Simulation summary

With HSE06, we obtain for a neutral lanthanum monovacancy (V_La) (site 1 of 2) in La2PdSb2 (space group P63mc) (40-atom host supercell) a density of states within about 0.4 eV of the Fermi level of 0.267 states/eV per atom.
With LDA+SOC, we obtain for ThIrSi3 (space group I4mm) (under -2% of biaxial strain in the (001) plane (on the ordered crystal's own axes)) a density of states within about 0.4 eV of the Fermi level of 0.390 states/eV per atom.
With r2SCAN, we obtain for La2Ir4CoAs3 (space group P-4m2) a density of states within about 0.4 eV of the Fermi level of 0.469 states/eV per atom, a spin polarisation near the Fermi level of -13.89 % and a largest spin moment on one atom of 2.123 μB.
With SOGGA11, we obtain for W substituting for Pd in B2 PdAl (space group Pm-3m) (1 in 16) a density of states within about 0.4 eV of the Fermi level of 0.363 states/eV per atom.
With PBEsol, we obtain for a neutral technetium monovacancy (V_Tc) (6-fold site) in C14 Laves phase ScTc2 (36-atom host supercell) a density of states within about 0.4 eV of the Fermi level of 0.947 states/eV per atom.
With r2SCAN+SOC, we obtain for a neutral palladium-on-gold antisite (Pd_Au) in Mg4Pd3Au (space group R-3m) (32-atom host supercell) a density of states within about 0.4 eV of the Fermi level of 0.340 states/eV per atom.
Calculations on cadmium incorporated on the palladium sublattice (Cd_Pd) (site 6 of 7) in Pd13B2 (space group P-1) (1/26 substitution) with r2SCAN+SOC yield a density of states within about 0.4 eV of the Fermi level of 0.720 states/eV per atom.
With WC, we obtain for SrCaIrPtSn4 (space group Amm2) a density of states within about 0.4 eV of the Fermi level of 0.395 states/eV per atom.
With optPBE-vdW, we obtain for lanthanum incorporated on the scandium sublattice (La_Sc) in ScNbC2 (space group P63/mmc) (1/8 substitution) a density of states within about 0.4 eV of the Fermi level of 0.296 states/eV per atom.
Calculations on neutral interstitial carbon (C_i) in V15Ru (space group Pm-3m) (32-atom host supercell) with r2SCAN yield a density of states within about 0.4 eV of the Fermi level of 1.232 states/eV per atom.
Calculations on germanium incorporated on the carbon sublattice (Ge_C) in Zr4CN3 (space group P4/mmm) (1/4 substitution) with LDA yield a density of states within about 0.4 eV of the Fermi level of 0.317 states/eV per atom.
With r2SCAN, we obtain for SrCoSeO6 (space group P312) (remark: doubtful: the run may have ended in a false, metastable or unconverged electronic or spin state) a density of states within about 0.4 eV of the Fermi level of 0.313 states/eV per atom and a spin polarisation near the Fermi level of -95.01 %.
With vdW-DF2, we obtain for InCr3VTe8 (space group R3m) a density of states within about 0.4 eV of the Fermi level of 0.364 states/eV per atom, a spin polarisation near the Fermi level of 72.42 % and a largest spin moment on one atom of 2.897 μB.
With v2-sregTM, we obtain for ScZr9Al2 (space group P4/mmm) a density of states within about 0.4 eV of the Fermi level of 1.108 states/eV per atom.
Calculations on a neutral Mg vacancy (site 6 of 7) in Mg14GaSn (space group Amm2) (32-atom cell) with r2SCAN yield a density of states within about 0.4 eV of the Fermi level of 0.360 states/eV per atom.
Calculations on Ta3NbV6Si6 (space group Amm2) with LDA yield a density of states within about 0.4 eV of the Fermi level of 0.691 states/eV per atom.
With r2SCAN+rVV10, we obtain for PdSe2 (space group Pa-3) a density of states within about 0.4 eV of the Fermi level of 0.551 states/eV per atom.
Calculations on tungsten incorporated on the niobium sublattice (W_Nb) in Zr2NbSi2 (space group P4/mbm) (1/6 substitution) with OFR2 yield a density of states within about 0.4 eV of the Fermi level of 0.453 states/eV per atom.
With PBEsol, we obtain for silicon incorporated on the antimony sublattice (Si_Sb) (next to 3 Al, 1 In and 2 Sb) in In2AlSb3 (space group P1) (1/18 substitution) a density of states within about 0.4 eV of the Fermi level of 0.397 states/eV per atom.
Calculations on As substituting for Si in Co2AlSi (space group Fm-3m) (1 in 8) with PBEsol yield a density of states within about 0.4 eV of the Fermi level of 0.466 states/eV per atom, a spin polarisation near the Fermi level of 9.57 %, a net spin moment of the cell of 9.834 μB and a largest spin moment on one atom of 0.668 μB.
With PBEsol, we obtain for gallium incorporated on the germanium sublattice (Ga_Ge) in ZrCuGe (space group I4/mmm) (25% Ga substitution) a density of states within about 0.4 eV of the Fermi level of 0.450 states/eV per atom.
Calculations on a neutral tin monovacancy (V_Sn) in Ca3AuSn3Ge2 (space group P31m) (27-atom host supercell) with N12 yield a density of states within about 0.4 eV of the Fermi level of 0.396 states/eV per atom.
Calculations on mercury incorporated on the indium sublattice (Hg_In) (site 6 of 7) in In7AlPSb7 (space group Pm) (14.3% Hg substitution) with PBEsol yield a density of states within about 0.4 eV of the Fermi level of 0.388 states/eV per atom.
Calculations on Si4Sn3Ge (space group P-43m) with LDA yield a density of states within about 0.4 eV of the Fermi level of 0.032 states/eV per atom.